Formula & System & Method & Remark & Stable charge state q for E$_F$ anywhere in the ZnO band gap [e] \\
\hline
Al on Zn's site with added H near the interface of amorphous Al2O3 on ZnO(11-20) & ZnO side of interface 1, d = 2.3 Å & HISS & one site in one model; shallow levels aren't counted & 2 \\